Computed values

When Ba3Sc2TeO9 (P63mc) (at 600 K) is calculated with r2SCAN, the cubic forces at classical thermal displacements percent of harmonic is 21, the four phonon percent of heat carrying phonons scattering is 25 and the tunnelling percent of conductivity is 48.
When Cu2ZnSiTe2S2 (C2, No. 5) (at 600 K) is calculated with r2SCAN, the cubic forces at classical thermal displacements percent of harmonic is 29, the four phonon percent of heat carrying phonons scattering is 20 and the tunnelling percent of conductivity is 5.
We ran r2SCAN on GaRuO4 (P21/c, No. 14) (at 600 K) and found that its cubic forces at classical thermal displacements percent of harmonic is 20, its four phonon percent of heat carrying phonons scattering is 8 and its tunnelling percent of conductivity is 9.
When Sr4FeNbO8 (Cmmm) (at 300 K) is calculated with r²SCAN+U, the cubic forces at classical thermal displacements percent of harmonic is 14, the four phonon percent of heat carrying phonons scattering is 25 and the tunnelling percent of conductivity is 27.
We ran r2SCAN on HoVO4 (I41/a) (at 300 K) and found that its cubic forces at classical thermal displacements percent of harmonic is 14, its four phonon percent of heat carrying phonons scattering is 3 and its tunnelling percent of conductivity is 5.
When BaMg2(PO4)2 (R-3, No. 148) (at 600 K) is calculated with r2SCAN, the cubic forces at classical thermal displacements percent of harmonic is 19, the four phonon percent of heat carrying phonons scattering is 16 and the tunnelling percent of conductivity is 20.
When FeB-type HfSi (Pnma) (at 300 K) is calculated with r2SCAN, the cubic forces at classical thermal displacements percent of harmonic is 12, the four phonon percent of heat carrying phonons scattering is 8 and the tunnelling percent of conductivity is 0.00.
When Ba2V(BO3)2 (C2/m, No. 12) (at 300 K) is calculated with r²SCAN+U, the cubic forces at classical thermal displacements percent of harmonic is 14, the four phonon percent of heat carrying phonons scattering is 16 and the tunnelling percent of conductivity is 9.
When Al5Sb3Te3 (Pmm2, No. 25) (at 300 K) is calculated with r²SCAN+rVV10, the cubic forces at classical thermal displacements percent of harmonic is 18, the four phonon percent of heat carrying phonons scattering is 17 and the tunnelling percent of conductivity is 1.
When tin sesquioxide (Sn2O3) (R-3, No. 148) (at 600 K) is calculated with r²SCAN+rVV10, the cubic forces at classical thermal displacements percent of harmonic is 22, the four phonon percent of heat carrying phonons scattering is 8 and the tunnelling percent of conductivity is 3.
We ran r²SCAN+rVV10 on CuPt-ordered InAs0.5P0.5 (R3m, No. 160) (at 600 K) and found that its cubic forces at classical thermal displacements percent of harmonic is 25, its four phonon percent of heat carrying phonons scattering is 43 and its tunnelling percent of conductivity is 1.
We ran r²SCAN+rVV10 on Sc3SbTe3 (I4132, No. 214) (at 600 K) and found that its cubic forces at classical thermal displacements percent of harmonic is 28, its four phonon percent of heat carrying phonons scattering is 11 and its tunnelling percent of conductivity is 19.
When K2Bi8Se13 (C2/m, No. 12) (at 300 K) is calculated with r²SCAN+rVV10, the cubic forces at classical thermal displacements percent of harmonic is 21, the four phonon percent of heat carrying phonons scattering is 7 and the tunnelling percent of conductivity is 24.
We ran r2SCAN on chalcopyrite ZnGeAs2 (I-42d) (at 600 K) and found that its cubic forces at classical thermal displacements percent of harmonic is 24, its four phonon percent of heat carrying phonons scattering is 16 and its tunnelling percent of conductivity is 3.
We ran r²SCAN+U on Mg3CoO4 (Cmmm, No. 65) (at 600 K) and found that its cubic forces at classical thermal displacements percent of harmonic is 19, its four phonon percent of heat carrying phonons scattering is 14 and its tunnelling percent of conductivity is 7.
We ran r²SCAN+rVV10 on BaCa3Se4 (P63/mmc) (at 600 K) and found that its cubic forces at classical thermal displacements percent of harmonic is 26, its four phonon percent of heat carrying phonons scattering is 15 and its tunnelling percent of conductivity is 11.